Relaxed structures from a DFT study of interstitial H near the interface of Hf0.5Zr0.5O2/SiO2 on Si(001)

They can include metastable forms and reference structures, such as a clean host or a free molecule. Learned potentials proposed many of the starting structures, and made any amorphous part.

A periodic cell (H9Hf34O260Si244Zr32, charge +1), relaxed in HSE06:
579
Lattice="10.8885 10.8885 0 -10.8885 10.8885 0 1.0861 -0.355 38.0228" pbc="T T T"
O -8.033 13.608 0.131
O 2.859 13.61 0.149
O -2.558 8.107 0.201
O -2.565 18.986 0.215
Si -1.42 9.265 0.267
Si -6.858 14.734 0.283
Si 4.03 14.74 0.296
Si -1.429 20.145 0.293
Si 1.602 1.718 0.415
Si 2.013 7.053 0.386
Si -6.776 9.385 0.433
Si 4.113 9.385 0.432
Si 1.603 12.612 0.429
Si 2.013 17.941 0.387
Si -3.674 6.968 0.502
Si -3.684 17.849 0.515
Si -1.705 3.572 0.627
Si -3.38 12.675 0.589
Si 7.509 12.688 0.604
Si -1.708 14.455 0.623
Si 0.251 8.151 1.552
Si -8.052 10.94 1.626
Si 2.839 10.941 1.627
Si 0.25 19.032 1.561
Si 3.034 5.456 1.721
Si -5.244 8.19 1.749
Si -2.397 10.899 1.724
Si 8.483 10.901 1.732
Si -5.215 13.668 1.661
Si 5.673 13.677 1.674
Si 3.031 16.348 1.728
Si -2.567 5.387 1.81
Si 5.64 8.19 1.756
Si -2.569 16.267 1.812
Si 0.112 2.758 1.853
Si 0.109 13.65 1.859
Si -1.091 6.797 3.002
Si -9.352 9.535 3.005
Si 1.537 9.536 3.002
Si -6.612 12.268 2.983
Si 4.277 12.268 2.986
Si -1.094 17.678 3.006
Si 1.568 4.154 3.07
Si -6.537 6.801 3.13
Si 4.349 6.796 3.131
Si -3.847 9.568 3.052
Si 7.037 9.567 3.059
Si 1.564 15.046 3.074
Si -1.094 1.292 3.196
Si -3.957 4.113 3.166
Si -1.096 12.18 3.196
Si -3.96 14.992 3.162
Si -2.53 2.711 4.436
Si 0.225 5.49 4.441
Si -7.966 8.193 4.387
Si -2.473 8.167 4.375
Si 2.921 8.191 4.385
Si -5.249 10.918 4.385
Si 5.637 10.918 4.389
Si -7.951 13.63 4.382
Si -2.531 13.596 4.437
Si 2.935 13.63 4.382
Si 0.222 16.377 4.447
Si -2.475 19.052 4.376
Si -5.237 5.472 4.542
Si -10.622 10.838 4.5
Si 0.268 10.839 4.498
Si -5.236 16.356 4.54
Si -1.146 4.095 5.771
Si 4.262 4.084 5.806
Si -3.821 6.84 5.806
Si 1.579 6.849 5.779
Si -6.593 9.547 5.76
Si -1.14 9.502 5.796
Si 4.293 9.545 5.761
Si -9.272 12.263 5.789
Si -3.896 12.254 5.78
Si 1.615 12.264 5.79
Si 6.991 12.255 5.779
Si -1.149 14.981 5.774
Si 4.259 14.973 5.803
Si -3.822 17.725 5.807
Si 1.579 17.736 5.78
Si -1.142 20.387 5.796
Si 0.224 2.734 7.129
Si 2.924 5.481 7.134
Si -5.215 8.198 7.137
Si 5.672 8.197 7.136
Si -2.511 10.894 7.112
Si 8.373 10.89 7.111
Si -5.238 13.622 7.14
Si 0.223 13.622 7.132
Si 5.647 13.622 7.137
Si 2.92 16.366 7.135
Si -2.484 5.454 7.163
Si 0.22 8.166 7.163
Si -7.924 10.911 7.16
Si 2.962 10.911 7.159
Si -2.484 16.341 7.165
Si 0.219 19.05 7.164
Si -1.162 1.367 8.469
Si -3.88 4.087 8.491
Si 1.575 4.124 8.482
Si -6.582 6.816 8.487
Si -1.13 6.815 8.531
Si 4.308 6.82 8.492
Si -9.304 9.533 8.494
Si 1.583 9.538 8.498
Si -3.845 9.555 8.496
Si 7.037 9.553 8.499
Si -6.559 12.271 8.523
Si -1.16 12.26 8.477
Si 4.325 12.272 8.521
Si -3.876 14.977 8.498
Si 1.57 15.01 8.489
Si -1.131 17.7 8.536
Si 2.969 2.796 9.827
Si 0.184 10.88 9.829
Si 11.07 10.875 9.819
Si 8.357 13.602 9.846
Si 2.964 13.68 9.834
Si -5.228 5.452 9.855
Si 0.228 5.453 9.877
Si 5.665 5.457 9.86
Si -7.922 8.187 9.855
Si -2.504 8.188 9.871
Si 2.968 8.196 9.86
Si 8.38 8.185 9.873
Si -5.173 10.919 9.867
Si 5.706 10.92 9.867
Si -2.525 13.608 9.858
Si 0.223 16.337 9.888
Si 1.578 1.389 11.053
Si 1.573 12.282 11.076
Si -1.189 4.095 11.175
Si -3.883 6.825 11.204
Si 1.601 6.833 11.212
Si 7.005 6.829 11.219
Si -6.508 9.534 11.19
Si 4.37 9.55 11.204
Si -1.192 14.988 11.204
Si 1.601 17.717 11.216
Si 4.332 4.116 11.263
Si -1.168 9.55 11.26
Si 9.718 9.548 11.256
Si -3.845 12.258 11.287
Si 7.038 12.255 11.283
Si 4.328 15 11.265
Si 0.185 2.663 12.406
Si -7.892 10.991 12.372
Si 2.983 10.996 12.407
Si 0.185 13.557 12.438
Si -2.528 5.476 12.553
Si 2.985 5.53 12.596
Si -5.181 8.178 12.629
Si 0.236 8.187 12.572
Si 5.703 8.194 12.634
Si -2.534 16.375 12.585
Si 2.982 16.411 12.602
Si 0.233 19.075 12.569
Si -2.538 10.861 12.695
Si 8.345 10.859 12.691
Si -5.193 13.636 12.654
Si 5.689 13.628 12.654
Si 1.541 4.051 13.674
Si -9.189 9.621 13.701
Si 1.683 9.618 13.738
Si 1.539 14.954 13.711
Si -1.143 6.825 13.917
Si -6.592 12.214 13.912
Si -1.089 12.223 13.932
Si 4.287 12.232 13.942
Si 9.804 12.227 13.906
Si -1.14 17.735 13.944
Si -3.848 4.136 14
Si -6.601 6.908 14.047
Si 4.275 6.932 14.043
Si -3.865 15.031 14.029
Si -3.862 9.485 14.143
Si 7.024 9.496 14.156
Si 2.635 2.536 15.034
Si 0.065 5.187 15.041
Si 0.592 0.204 15.113
Si 2.621 13.438 15.082
Si 0.055 16.091 15.076
Si -2.143 2.985 15.169
Si -7.578 8.777 15.163
Si 3.303 8.788 15.199
Si -5.772 10.41 15.208
Si 5.113 10.42 15.225
Si 0.581 11.085 15.161
Si -2.151 13.876 15.187
Si -4.995 5.753 15.324
Si 5.875 5.792 15.326
Si -2.628 7.85 15.46
Si 8.263 7.874 15.493
O 1.583 1.412 15.591
O 1.575 12.299 15.6
O -1.024 4.093 15.656
O -1.043 14.996 15.665
O -3.808 6.775 15.783
O 7.088 6.786 15.773
H 0.859 5.809 16.123
H 0.817 16.702 16.188
O 3.061 3.394 16.352
O 2.994 14.264 16.432
O -2.698 13.123 16.528
O 8.165 13.124 16.502
O 0.327 21.122 16.49
O 0.358 10.263 16.567
H -5.508 10.828 16.615
H 5.387 10.834 16.631
O 2.516 19.523 16.621
O 5.15 5.454 16.748
O 2.531 8.657 16.672
O 5.212 16.205 16.738
O -1.94 8.11 16.942
O -1.98 19.013 16.999
Si 1.313 20.245 17.446
Si 1.338 9.376 17.523
Si 2.615 3.426 17.901
O -4.385 14.489 17.924
O -0.797 5.945 17.978
Si 7.909 13.595 18.022
Si -3.002 13.655 18.021
Si 2.557 14.318 17.985
O 6.469 14.335 18.046
O 1.099 4.018 18.071
Si 5.336 4.687 18.145
O -0.877 16.867 18.115
Si -1.048 7.531 18.174
O 0.385 8.271 18.217
O 1.067 14.969 18.171
Si 5.338 15.484 18.165
Si -1.071 18.466 18.238
O 0.389 19.147 18.178
O -1.643 3.526 18.47
O -8.2 12.812 18.46
O -1.651 14.415 18.521
O 3.843 4.227 18.618
Si -0.358 4.523 18.62
O -8.898 10.278 18.583
O 2.582 12.831 18.585
O 2.041 10.266 18.681
O 3.833 15.093 18.652
Si -0.399 15.444 18.743
O 7.694 12.339 18.986
O -3.393 12.436 18.976
O -4.94 5.543 19.336
O 5.927 5.597 19.351
Si -8.795 11.663 19.392
Si 2.02 11.654 19.513
O -1.807 7.743 19.621
O -1.738 18.836 19.702
O 0.597 1.293 19.82
O 0.47 12.022 19.848
O 6.755 10.11 20.009
O -4.277 10.183 20.025
O -0.172 4.728 20.21
Si 7.649 11.441 20.311
Si -3.443 11.56 20.313
O -0.218 15.637 20.328
O 9.23 11.112 20.633
O -1.885 11.194 20.626
O -7.9 11.463 20.714
Si -4.554 5.188 20.867
O 2.865 11.566 20.884
Si -4.503 16.132 20.865
Si -0.35 1.035 21.079
Si -0.524 11.894 21.089
O -3.066 15.476 21.142
O -3.097 4.57 21.182
Si -1.609 7.965 21.215
Hf -4.814 8.809 21.29
Hf 6.01 8.84 21.301
Si -1.646 18.984 21.313
O 6.376 6.726 21.544
O -5.583 15.081 21.511
O 5.215 15.067 21.5
O -4.586 6.662 21.564
O -0.479 8.958 21.618
O 7.119 12.161 21.648
O -4.032 12.322 21.61
Zr -1.165 4.469 21.82
O 3.277 5.783 21.774
O 3.282 16.763 21.785
O -0.769 2.385 21.945
O 4.163 8.277 21.929
O -0.791 13.302 21.895
Zr -1.219 15.345 21.947
O -0.557 19.944 21.92
O -6.663 8.355 22.046
O -2.978 8.481 21.995
O 2.844 3.196 22.131
O -1.486 6.567 22.085
O 7.852 8.639 22.075
O -1.559 17.547 22.082
Si 3.907 4.382 22.243
O 1.576 7.713 22.211
O 0.569 0.385 22.279
O 2.77 14.143 22.26
Si 3.848 15.328 22.294
O 1.657 18.773 22.264
Si 3.045 7.23 22.428
O 0.18 11.172 22.369
Si 3.088 18.181 22.503
O 5.475 10.286 22.591
Hf -8.015 12.008 22.603
O -5.062 10.115 22.745
Hf 3.02 12.015 22.794
O 0.372 4.792 23.186
Zr 0.727 9.267 23.169
Zr -3.284 6.61 23.331
O 2.622 10.018 23.282
O 0.37 15.789 23.264
Zr 0.796 20.251 23.285
Zr 7.615 6.794 23.39
Hf -4.156 11.844 23.533
Hf 6.552 11.816 23.521
O -8.119 10.166 23.572
O 4.813 12.816 23.591
O -4.445 5.013 23.838
O -2.349 10.955 23.78
O -6.38 12.416 23.771
O 1.477 12.761 23.765
O 1.568 1.961 23.85
O 3.902 4.504 23.928
O -2.395 13.421 23.877
O 3.805 15.538 23.947
O -4.438 16.052 23.862
Hf -0.448 1.681 24.013
O -2.047 4.913 23.97
H -2.243 10.019 23.961
Hf -0.592 12.376 23.967
O 8.41 12.95 24.033
O -2.029 16.042 24.004
O 3.366 7.216 24.093
O 5.879 7.724 24.129
O -4.934 7.612 24.216
Zr -6.281 9.214 24.164
Zr 4.443 9.281 24.157
O 3.404 18.187 24.175
Hf 1.84 3.926 24.256
Hf 1.773 14.744 24.263
O 0.591 7.854 24.72
Zr -0.467 6.059 24.765
O -2.144 7.483 24.794
O 10.679 10.75 24.775
Zr -0.414 17.072 24.816
O 0.658 18.878 24.83
O 6.209 10.248 24.925
O -0.062 10.605 24.868
O -2.11 18.51 24.859
Hf 5.026 6.043 25.037
Zr 7.496 14.559 25.083
Zr -3.324 14.753 25.059
Hf 5.063 16.805 25.069
O -4.91 10.384 25.2
O 3.635 11.261 25.163
O -4.354 12.952 25.242
O 0.073 13.97 25.341
O 0.068 3.141 25.354
O 1.386 5.53 25.494
O 6.551 12.636 25.53
Zr -6.332 13.377 25.62
O 1.418 16.492 25.559
Zr 4.506 13.081 25.787
O 2.667 3.096 25.975
O 2.678 13.923 25.97
O 5.554 14.922 25.995
O -5.338 15.101 26.048
Hf 2.132 7.368 26.086
O 3.673 8.809 26.059
O -7.184 9.095 26.135
Hf 2.222 18.32 26.148
O -4.085 6.127 26.337
O 6.734 6.373 26.348
O -1.094 5.973 26.64
O 3.749 6.115 26.586
O 8.682 9.829 26.585
O 3.848 17.099 26.635
O -2.382 9.778 26.652
O -1.138 16.917 26.661
Hf -2.567 7.541 26.817
Hf 8.318 7.682 26.843
Hf -0.429 10.419 26.848
Zr 6.854 10.691 26.781
Hf 10.615 10.475 26.854
O 1.625 0.79 26.967
O -2.898 3.685 26.991
O 1.249 9.128 26.974
Zr 2.989 10.486 26.991
O 1.425 11.67 27.027
O -2.973 14.69 27.036
O -0.858 1.484 27.141
Zr -4.293 10.448 27.06
O -6.292 11.979 27.115
O -1.023 12.341 27.105
O 1.326 20.041 27.11
Hf 0.961 2.73 27.237
Hf 0.873 13.589 27.199
O 4.74 11.745 27.393
Zr -7.783 10.468 27.469
O -4.309 8.506 27.593
O 6.562 8.874 27.633
Zr -4.4 15.967 27.937
Zr 6.514 15.724 27.955
O 1.842 6.873 28.116
O -0.935 7.913 28.077
O -0.953 18.806 28.128
O 7.294 12.03 28.231
O -3.772 12.053 28.239
O 1.946 17.807 28.182
O -0.488 3.918 28.285
O -0.558 14.787 28.274
O 2.248 3.781 28.434
Hf -2.076 13.4 28.423
O 2.187 14.626 28.403
O 4.861 3.841 28.514
Hf 8.9 13.378 28.473
O 4.897 14.469 28.469
Zr 3.307 16.295 28.543
Zr 3.324 5.537 28.592
O -2.868 6.132 28.619
O -2.897 17.138 28.635
Hf -0.932 5.857 28.819
Hf -0.985 16.725 28.823
O 5.167 6.509 28.914
O -5.898 10.08 28.892
O 10.548 10.352 28.929
O 2.772 9.679 28.972
O -0.32 10.321 28.953
O 5.198 17.133 28.985
Zr 0.796 8.529 29.064
Zr 0.698 19.375 29.143
Zr -5.301 13.056 29.177
O -8.433 9.796 29.301
Zr 5.598 12.728 29.278
O 0.928 1.85 29.45
Hf -5.135 8.119 29.4
Hf 5.784 8.411 29.479
O 0.845 12.758 29.496
O 7.294 14.322 29.485
O -3.64 14.414 29.479
O 5.398 10.502 29.748
O -7.063 12.338 29.889
O 3.702 12.37 29.945
O 0.157 6.942 30.195
O 0.121 17.737 30.213
Hf 2.349 2.943 30.298
O -1.733 12.746 30.314
Hf 2.325 13.814 30.297
O -3.527 8.299 30.407
O 9.245 12.743 30.36
O 2.908 15.949 30.437
O 2.917 5.079 30.474
O 7.371 8.236 30.498
Hf 3.573 10.364 30.62
Hf -7.2 10.382 30.653
Zr -0.054 11.366 30.668
Zr 10.843 11.357 30.68
O -1.348 4.644 30.823
O -1.365 15.515 30.847
O 4.429 8.505 30.995
O -6.304 8.604 31.018
O 0.883 9.367 30.98
O 0.585 20.203 31.049
O -5.069 13.401 31.284
O 5.817 13.396 31.327
Zr -2.982 14.135 31.494
Zr 7.901 14.127 31.497
O 2.001 0.81 31.632
O 1.051 3.672 31.719
O 1.955 11.735 31.691
O 1.046 14.564 31.743
Si -0.314 4.485 32.04
Si -3.188 8.449 31.977
Si 7.683 8.405 32.069
Si -0.324 15.358 32.061
O 3.482 3.323 32.155
O -3.807 4.943 32.166
O -1.721 7.911 32.232
Hf 0.267 7.857 32.227
O 3.48 14.248 32.159
O -3.835 15.828 32.181
O 2.4 7.199 32.335
O 2.413 18.094 32.297
Hf 0.186 18.698 32.302
O -3.465 9.993 32.365
O 7.502 9.956 32.438
O -1.051 11.039 32.386
O 9.887 11.09 32.434
O -1.786 18.652 32.363
Zr 2.502 16.055 32.547
Zr 2.517 5.176 32.57
Si -6.061 13.454 32.584
Si 4.814 13.477 32.61
O 0.34 5.802 32.691
O -7.715 9.81 32.745
O -3.143 12.612 32.73
O 7.765 12.603 32.73
O 0.335 16.66 32.736
O -4.353 7.603 32.815
O 3.191 9.832 32.79
O 6.457 7.606 32.874
O -6.607 11.934 32.878
Hf 4.059 7.955 33.046
Si -2.525 11.157 33.022
O 4.252 11.992 32.977
O 4.76 16.86 33.046
O 4.718 5.938 33.055
Hf -6.835 7.93 33.058
Si 8.405 11.165 33.055
Si -8.146 11.34 33.056
Si 2.738 11.358 33.089
O -1.11 3.583 33.162
Si 6.363 5.946 33.206
Si -4.479 5.965 33.184
O -1.125 14.449 33.171
O -5.464 14.151 33.921
O 5.414 14.199 33.939
O 0.294 8.712 34.012
O 0.269 19.598 34.049
O 1.933 0.787 34.367
O 1.917 11.671 34.405
O 2.43 5.225 34.518
O 2.455 16.134 34.497
O -3.682 5.859 34.595
O -2.677 10.947 34.635
O -3.711 16.735 34.611
O 8.24 10.976 34.668
Si -0.9 3.437 34.824
Si -0.91 14.308 34.835
O 3.418 7.633 34.9
O 3.405 18.54 34.901
O 0.623 2.869 35.163
O 0.618 13.768 35.177
O -1.62 7.467 35.331
O -2.097 13.367 35.349
O 8.79 13.406 35.349
O 3.484 2.519 35.394
O -1.244 4.913 35.367
O 3.474 13.43 35.421
O -1.278 15.78 35.375
O -1.633 18.335 35.365
Si 1.956 1.94 35.527
Si 2.448 6.482 35.541
Si -0.132 8.15 35.455
Si 1.952 12.835 35.545
Si -5.783 13.668 35.467
Si 5.098 13.694 35.475
Si 2.447 17.371 35.541
Si -0.149 19.022 35.49
Si -2.388 6.065 35.57
O -4.699 12.449 35.623
O 6.192 12.48 35.625
Si -2.416 16.936 35.586
Si -3.089 12.118 35.669
Si 7.801 12.155 35.679
O 0.943 7.003 35.82
O 0.937 17.874 35.825
O -0.081 9.232 36.691
O -5.46 14.688 36.694
O 5.424 14.704 36.711
O -0.083 20.107 36.717
O 1.885 1.24 36.98
O 2.877 5.915 36.998
O 1.877 12.141 37.003
O 2.885 16.807 36.994
O -3.007 5.999 37.065
O -3.029 16.874 37.083
H -5.048 9.601 37.24
H 5.846 9.599 37.243
O -2.739 11.669 37.165
O 8.147 11.705 37.175
H -0.157 3.63 37.31
H -0.153 14.523 37.311
O -6.777 7.903 37.979
O 4.114 7.9 37.979
